H interstitial in amorphous In-Ga-Zn-O (In:Ga:Zn = 1:4:1), 174-atom cell, configuration 6, Fermi energy at the conduction band edge, ½H2 reference
functional: r²SCAN
remark: a learned potential made the glass; the activation energy is too high, to judge by measurements
E_f + E_m (lowest formation energy, long-range migration barrier), q = +1: 0.39 eV

H_i defect in amorphous In-Ti oxide, cation ratio In:Ti = 5:1, 155-atom cell, configuration 2, Fermi energy at the conduction band edge, ½H2 reference
functional: HSE06 (relaxed in HSE06)
remark: a learned potential made the glass; the activation energy is too high, to judge by measurements on In-Ga-Zn oxides
E_f + E_m (lowest formation energy, long-range migration barrier), q = +1: 0.26 eV

H interstitial in amorphous In-Ga-Zn-O (In:Ga:Zn = 2:2:1), 168-atom cell, configuration 4, Fermi energy at the conduction band edge, ½H2 reference
functional: HISS
remark: a learned potential made the glass; the activation energy is too high, to judge by measurements
E_f + E_m (lowest formation energy, long-range migration barrier), q = +1: 0.69 eV

interstitial H in amorphous Sn-Zn oxide (Sn:Zn = 1:2), 154-atom sample no. 3, Fermi level at the conduction band minimum, against ½H2
functional: HISS
remark: a learned potential made the glass; the activation energy is too high, to judge by measurements on In-Ga-Zn oxides
E_f + E_m (lowest formation energy, long-range migration barrier), q = +1: 0.69 eV

H_i defect in amorphous Ga-Zn oxide, cation ratio Ga:Zn = 1:2, 156-atom cell, configuration 6, Fermi energy at the conduction band edge, ½H2 reference
functional: HSE06 (relaxed in HSE06)
remark: a learned potential made the glass; the activation energy is too high, to judge by measurements
E_f + E_m (lowest formation energy, long-range migration barrier), q = +1: 0.66 eV

H interstitial in amorphous In-Al-Zn-O (In:Al:Zn = 3:1:2), 154-atom cell, configuration 1, Fermi energy at the conduction band edge, ½H2 reference
functional: HISS
remark: a learned potential made the glass; the activation energy is too high, to judge by measurements on In-Ga-Zn oxides
E_f + E_m (lowest formation energy, long-range migration barrier), q = +1: 0.68 eV

H interstitial in amorphous In-Hf-Zn-O (In:Hf:Zn = 3:1:2), 145-atom cell, configuration 6, Fermi energy at the conduction band edge, ½H2 reference
functional: r²SCAN
remark: a learned potential made the glass; the activation energy is too high, to judge by measurements on In-Ga-Zn oxides; corrected for the glass's own relaxation
E_f + E_m (lowest formation energy, long-range migration barrier), q = +1: 0.31 eV

H interstitial in amorphous In-Ga-Zn-O (In:Ga:Zn = 3:1:1), 168-atom cell, configuration 2, Fermi energy at the conduction band edge, ½H2 reference
functional: DD-PBE0
remark: a learned potential made the glass; the activation energy is too high, to judge by measurements
E_f + E_m (lowest formation energy, long-range migration barrier), q = +1: 0.29 eV